formula & symmetry & method & remark & result \\
\hline
Rb3NbSe2Te2 & Fmm2 & optB88-vdW & - & calculated energy band gap 1.36 eV \\
ZrNb3Ru & R3m & MS-PBEl & doubtful: it includes the strain energy of another functional's geometry & formation enthalpy -0.14 eV atom⁻¹ \\